First-principles data

[PBEsol on HSE06 geometries] 3C-silicon carbide, Fe replacing Si, 3C polytype, charge -1, spin 5/2, about Td symmetry, nucleus: C with 3 Si at 1.85 Å and 1 Fe at 2.00 Å, 2.0 Å from the atom with the most spin, mean of 4 alike: A_iso(¹³C) = 0.32 MHz, axial component b of the carbon-13 hyperfine tensor (A∥ = a + 2b) = 2.79 MHz, ∫(ρ↑ − ρ↓) dV over the atom's Voronoi cell = 0.178 electrons
[TASK] an O vacancy near the interface of nitrided SiO2 on 4H-SiC(11-20), 3.4 Å into the amorphous SiO2 from interface 1, at a site bonded to 2 Si (remark: one site in one model; one charge is only metastable; the same calculation in HSE06 missed its lab check): thermodynamic transition level ε(+2/+1) relative to the 4H-SiC valence band maximum = -0.36 eV, thermodynamic transition level ε(+2/0) relative to the 4H-SiC valence band maximum = -0.79 eV, thermodynamic transition level ε(+1/0) relative to the 4H-SiC valence band maximum = -1.21 eV
[ωB97M-V//ωB97X-D3(BJ)] gaseous LaH(tBu)2, name: bis(tert-butyl)hydridolanthanum (remark: not checked against measurements): IE_v = 7.02 eV, IP_ad = 6.14 eV, EA_v = 0.19 eV, adiabatic electron affinity (AEA) for forming the rearranged anion = 0.44 eV, vertical detachment energy (VDE) of the structurally rearranged anion = 0.54 eV
[r²SCAN] a-Ga-Zn-O (cation ratio Ga:Zn = 2:1), O atom (bonded to 2 Ga and 1 Zn; 2.72 Å from the defect) at an O vacancy holding two H (charge +2; as one H on metal and a hydroxyl; the missing O was bonded to 2 Ga and 1 Zn; nearest metals Ga at 1.8 Å, Ga at 1.9 Å, Zn at 3.2 Å, Ga at 3.4 Å and Ga at 3.5 Å) (remark: not checked against measurements; a learned potential made the glass; without the cell's charged background, about 0.2 eV higher per unit of positive charge; with the core hole its sign may differ): initial-state O 1s binding energy relative to the average for oxygen in the defect-free film = 0.01 eV, ΔEB(O 1s, initial state) with respect to the same site in the defect-free cell = 0.14 eV
[DD-PBE0 on r2SCAN geometries] interstitial Li in amorphous GeSe, q = +1 e, Fermi level in mid-gap, arithmetic mean over the global-minimum sites of the cells (remark: not checked against measurements; a learned potential made the glass): solution energy relative to a free Li atom = -3.23 eV
[r2SCAN+rVV10] bare monoclinic HfO2(001), Ti atom (bonded to 4 Cl, and to O of the surface) of intact adsorbed TiCl4, coverage 0.95 per nm² (remark: the surface is metastable, as it has a lower form; at best metastable, as a reacted form is lower): shortest Ti–Cl bond length = 2.20 Å, longest Ti–Cl bond = 2.51 Å, Ti(adsorbate)-O(surface) bond distance = 1.75 Å, height above the topmost non-hydrogen atom of the adsorbate-free surface = 1.5 Å
[PBEsol on rescaled r2SCAN geometries] NbB2 [P6/mmm], H trapped at a vacancy of B (remark: not checked against measurements; the real crystal is probably full of vacancies, unlike this ideal one): log10 of the vacancy-to-host-atom ratio at which half of the hydrogen is trapped at 100 °C = -21.6, log10 of the vacancy-to-host-atom ratio at which half of the hydrogen is trapped at 400 °C = -12.3, log10 of the vacancy-to-host-atom ratio at which half of the hydrogen is trapped at 800 °C = -8.0
[r²SCAN] sodium chloride [Fm3̄m], pure shear stress on the (110) plane in the [11̄0] direction (remark: not checked against measurements; approximate; only a few wavevectors were tested): σ_true at first loss of stability (by phonon softening) = 2.68 GPa, critical engineering shear strain γc for the first lattice instability = 14.2 %
[PBEsol on HSE06 geometries] monoclinic zirconia [P2₁/c], pair made of Sc replacing Zr and H in an interstitial position, charge -1, spin 1/2, about C1 symmetry, nucleus: H with 1 O at 0.98 Å and 1 Sc at 2.27 Å, part of the defect, 2.6 Å from the atom with the most spin (remark: this charge is never the stable one): isotropic hyperfine constant a of the ¹H nucleus = -1.14 MHz, ¹H anisotropic hyperfine constant b (A∥ = a + 2b) = -2.70 MHz, ∫(ρ↑ − ρ↓) dV over the atom's Voronoi cell = 0.051 electrons
[RPBE//rev-vdW-DF2] dissociation of adsorbed CO into C and O adatoms on Ru(0001) with 11.8 preadsorbed F atoms per nm², surface cell area 1.02 nm² (remark: not checked against measurements): reaction energy with each species adsorbed separately = 2.40 eV
[r2SCAN+rVV10//rev-vdW-DF2] dissociation of adsorbed RuH(PF₃)₂ into adsorbed Ru(PF₃)₂ and H on the Al/Ru-terminated RuAl(110) surface (remark: this method puts whole depositions too far uphill; a pose with a barely broken bond is lower; the slab's lower magnetic state isn't used): reaction energy with each species adsorbed separately = -0.34 eV
[RPBE//r2SCAN+rVV10] GaF₃(011̄2) at its fivefold site, reaction Ga* + 3 F* + 2 SiBr4(g) → Ga vacancy + GaFBr2(g) + 2 SiFBr3(g) at a top Ga atom (originally bonded to 5 F), 2.01 nm² surface cell (remark: r2SCAN+rVV10 missed its lab check on which materials etch): overall reaction energy per removed atom = 0.32 eV
[r²SCAN] a-In-Ga-O (cation ratio In:Ga = 3:1), In atom (bonded to 5 O; 3.77 Å from the defect) at an O vacancy with one H 2.3 Å away (charge -1; as H on metal; the missing O was bonded to 3 In; the metals nearest to the vacant site are In at 1.3 Å, In at 2.0 Å, In at 2.5 Å, In at 3.7 Å and In at 3.8 Å) (remark: such values missed their lab check, which had only other elements; a learned potential made the glass; the structure isn't a minimum in HSE06; it may ionize in a larger cell; metals trap two of the electrons, and in HSE06 such forms are almost never as stable as charge +1): C_Q (e²qQ/h) of ¹¹⁵In = 131 MHz, electric field gradient asymmetry parameter = 0.38
[HSE] alpha-alumina [R3̄c], C in an interstitial position, lowest-energy structure on the migration pathway (remark: depends on the cell's size; a rival form or path lies close; not checked against measurements): defect relaxation volume in charge state +4 at EF = E_VBM = 13.4 Å^3, relaxation volume for q = +4, EF at the CBM = 46.3 Å^3
[HSE] substitutional N on an O site near the amorphous HfO₂/amorphous InGa₃Zn₂O₈ interface, 1.9 Å from interface 1 in a-HfO₂, coordinated by 3 Hf and 1 Zn (remark: one site in one model; includes a wider rearrangement of the stack; not converged with the cell's size; this method missed its lab check): effective correlation energy U_eff at charge state +4 = 1.12 eV, effective correlation energy U_eff at charge state +3 = 0.28 eV, effective correlation energy U_eff at charge state +2 = -1.19 eV
[rev-vdW-DF2] H-terminated Si(100)-(2×1) (one H per dimer atom), band of the symmetric C-H stretch of CH3 bonded to C (one mode per cell) at the reacting site after the step Si-H* + Ru(EtCp)(dmpd) → Si-Ru(EtCp)* + Hdmpd (dmpd = 2,4-dimethylpentadienyl), cell area 1.2 nm² (remark: not checked against measurements; the product may have lower forms): IR intensity per cell with the field normal to the surface = 1.6 km/mol
[ωB97M-V//ωB97X-D3(BJ)] the gas-phase dissociation MoCl3(NCMe)⁻ (rearranged) → MoCl2(NCMe) + Cl⁻, NCMe: acetonitrile (remark: not checked against measurements; the ion may have a lower form): E_diss at 0 K = 2.03 eV
[HSE06 (relaxed in HSE06) + transition-state theory with r2SCAN prefactors] H_O (one H on an O site) in amorphous In-Sn-Zn oxide with In:Sn:Zn = 1:1:1, site average (remark: a learned potential made the glass; not checked against measurements; in r2SCAN it would probably ionise first at some sites): lg(k/s⁻¹) at 100 °C of the lowest-barrier reaction turning metal-bound H into hydroxyl, q = +1 = -1.6, lg(k/s⁻¹) at 250 °C of the lowest-barrier reaction turning metal-bound H into hydroxyl, q = +1 = 2.6, lg(k/s⁻¹) at 400 °C of the lowest-barrier reaction turning metal-bound H into hydroxyl, q = +1 = 5.1
[r2SCAN+rVV10] amorphous Hf2Si2O5N2, one H2 molecule, at one cell's lowest site, centred 2.18 Å from the nearest atom of the undisturbed glass, closest contact H to Hf 2.20 Å, at rest (remark: a learned potential made the glass): rigid-host harmonic ω_max of the guest = 4090 1/cm, 2nd highest harmonic eigenfrequency of the guest with the glass immobilised = 1070 1/cm, ω_harm of the guest (3rd highest mode, fixed host) = 850 1/cm, harmonic vibrational frequency of the guest's 4th highest mode with the glass atoms frozen = 480 1/cm, harmonic vibrational frequency of the guest's 5th highest mode with the glass atoms frozen = 340 1/cm, harmonic vibrational frequency of the guest's 6th highest mode with the glass atoms frozen = 220 1/cm
[r²SCAN] amorphous In-Ga-Zn oxide (In:Ga:Zn = 2:1:3), O atom (bonded to 2 In, 1 Ga and 1 Zn; to 1 In, 1 Ga and 1 Zn without the defect; 3.75 Å from the defect) at an O vacancy holding one H (charge +1; as H on metal; the missing O was bonded to 1 Ga and 2 Zn; nearest metals Ga at 1.8 Å, Zn at 1.9 Å, Zn at 2.1 Å, Zn at 2.9 Å and Ga at 3.3 Å) (remark: such values missed their lab check; a learned potential made the glass): ¹⁷O QCC (C_Q) = 3.38 MHz, electric field gradient asymmetry parameter = 0.34
[ωB97M-V//r2SCAN+rVV10 with a CCSD(T) cluster correction] β-Si₃N₄(0001) terminated with 6.0 NH₂/nm² and 6.0 NH/nm², etch step (*N)2(*NH)Si(NH2) + HF(g) + H2O(g) → (*N)(*NH)SiF(NH2) + *NH + H2O(g) (HF breaking the Si-N back bond (to *N), with H2O as the proton's relay), 1.50 nm² surface cell (remark: not checked against measurements): co-adsorption energy of both molecules before reaction (negative if bound) = -1.28 eV, reaction energy from the separated reactants to the separated products = 0.71 eV, energy of the adsorbed product state with respect to the separated reactants = 0.20 eV
[LC-ωPBE-D3(BJ)/SMD//B3LYP-D4] the aqueous cleavage of the Ga-O bond of Ga(OH)2(H2O)-OZn(OH)(H2O)2 (a cluster model of an oxide of In, Ga, Zn or Sn, such as IGZO or ITO) by acid hydrolysis with H3O⁺, 3 further explicit waters, etchant at 1 mol/L, hydrolysis (remark: this method missed its lab check; the change with temperature is unreliable; the metal has fewer neighbors than in many solids, so may react far more easily than its film; the metal may hold too few waters; ωB97M-V's barriers on metals are below measured ones; forms with a further bridge, which can be much lower, were left out): log10 of the pseudo-first-order Eyring rate constant per bond in s⁻¹ at 80 °C and 1 mol/L etchant = 2.2, log10 of the pseudo-first-order Eyring rate constant per bond in s⁻¹ at 160 °C and 1 mol/L etchant = 4.1
[r2SCAN on HSE06 geometries] aluminum nitride, pair made of O replacing N and Si replacing Al, spin-1/2 center with charge -1, near-Cs symmetry: spin population summed over all Al atoms = 0.41 electrons, spin population summed over all N atoms = 0.31 electrons, spin population summed over all O atoms = 0.02 electrons, spin population summed over all Si atoms = 0.26 electrons
[r2SCAN ΔSCF] a-In-Zn-O (cation ratio In:Zn = 1:2), Zn atom (neighbours O at 1.93, 1.99, 2.15 and 2.38 Å; H at 1.68 Å; nearest metal Zn at 2.62 Å; 1.68 Å from the defect) at an O vacancy holding two H (charge 0; as two H on metals; the missing O was bonded to 2 In and 2 Zn; nearest metals In at 2.1 Å, Zn at 2.2 Å, Zn at 2.4 Å, In at 2.8 Å and Zn at 3.0 Å) (remark: not checked against measurements; a learned potential made the glass; includes a lasting rearrangement of the glass): Zn 2p XPS binding energy shift vs. the mean over Zn atoms in the defect-free film = 0.23 eV
[harmonic transition-state theory on RPBE//rev-vdW-DF2] dissociation of adsorbed CH₃NC(CH₃)NCH₂ into adsorbed CH₃NC(CH₃)NCH and H on the Co/Si-terminated CoSi₂(110) surface: log10(kf/s⁻¹) at 200 °C = 3.7, log10(kf/s⁻¹) at 300 °C = 5.4, log10(kf/s⁻¹) at 400 °C = 6.6, lg(k_rev/s⁻¹) at 300 °C, site-normalised, unit coverages = 10.7, log10 of the reaction probability per gas-surface collision at 300 °C = 0.0
[TASK] a Ga vacancy near the interface of Al2O3 on Ga-terminated GaAs(001), 9.0 Å into the GaAs from interface 2, the lower cation-terminated (001) face of GaAs against Al2O3, at a site bonded to 4 As (remark: one site in one model; the defect moves or rebonds away from this site; not converged with the cell's size; the same calculation in HSE06 missed its lab check): effective correlation energy U_eff at charge state 0 = -1.39 eV, effective correlation energy U_eff at charge state -1 = 0.86 eV
[r²SCAN] hafnium nitride [Fm3̄m], (111) surface plane, slab thickness 15.7 Å, stepped cleavage surface, lateral cell dimensions 3.20 × 5.54 Å, Hf at depth 0.86 Å from the uppermost atom (remark: r2SCAN probably overstates the clean faces' magnetism): net Bader charge = 1.83 e, minimum Hf-N distance = 2.044 Å
[r2SCAN+rVV10] TiSi₂O₆ in the amorphous state, one CH4 molecule, at rest in the deepest energy well of a single cell, centered 2.75 Å from the closest atom of the undisturbed matrix, with a closest contact of 2.48 Å between H and O (remark: a learned potential made the glass; bonds of the glass change; counted from a lower form of the glass): molecular Bader charge = 0.01 e, max. bond length (molecule) = 1.091 Å, largest shift in position of a host atom = 0.76 Å, strain energy E_strain of the host glass = 0.10 eV
[r²SCAN] a-In-Zn-O (cation ratio In:Zn = 2:1), In atom (bonded to 6 O; 3.18 Å from the defect) at an O vacancy holding two H (charge 0; as two H on metals; the missing O was bonded to 4 In; nearest metals In at 1.9 Å, In at 2.1 Å, In at 2.4 Å, In at 2.6 Å and In at 3.4 Å) (remark: such values missed their lab check, which had only other elements; a learned potential made the glass): C_Q (e²qQ/h) of ¹¹⁵In = -142 MHz, electric field gradient asymmetry parameter = 0.27
[r²SCAN] an extra Ru atom in amorphous As2Se3, charge 0, mean over cells' lowest sites (remark: not checked against measurements; a learned potential made the glass; the guest binds to a flaw of the glass in some cells): solution energy referenced to bulk Ru = -0.37 eV, solution energy relative to a free Ru atom = -6.64 eV
[r2SCAN ΔSCF on r2SCAN+rVV10 geometries] Si₀.₅Ge₀.₅(100)-(2×1) with the dangling bond of every dimer atom saturated by one Cl, C atom (in C5H5; bonded to 2 C, and to Si of the surface) of reacted MgCp2 (turned into C10H10ClMg (with Cl from the slab, on Cl and Si)), adsorption density 0.82 nm⁻² (remark: its lab check passed, but had no case like this; one random arrangement of the alloy; other products may be lower; less sure, as electrons probably drifted into a level that the hole pulls down): binding energy Eb of the carbon 1s level with respect to the vacuum level of the surface without adsorbates (calibrated to one measured line) = 289.25 eV
[transition-state theory on rev-vdW-DF2//r2SCAN+rVV10] α-cristobalite SiO₂(101) surface with 4.9 single silanol groups/nm², reaction Sn-O-H* + AlMe3 → Sn-O-AlMe2* + CH4 (next cycle's ligand exchange; following O-H* + SnCl4 → O-SnCl3* + HCl and then O-SnCl3* + H2O → O-SnCl2(OH)* + HCl and then O-SnCl2(OH)* + H2O → O-SnCl(OH)2* + HCl and then O-SnCl(OH)2* + H2O → O-Sn(OH)3* + HCl; the grafted Sn is bonded to one O and one OH of the surface), 1.63 nm² supercell (remark: r2SCAN+rVV10 missed its lab check on barriers; the starting surface has a lower form): log10 of the first-order rate constant in s⁻¹ for barrier crossing from the adsorbed state at 100 °C = 7.4, log10 of the first-order rate constant in s⁻¹ for barrier crossing from the adsorbed state at 200 °C = 8.4, log10 of the first-order rate constant in s⁻¹ for barrier crossing from the adsorbed state at 300 °C = 9.1, log10 of the first-order rate constant in s⁻¹ for barrier crossing from the adsorbed state at 400 °C = 9.6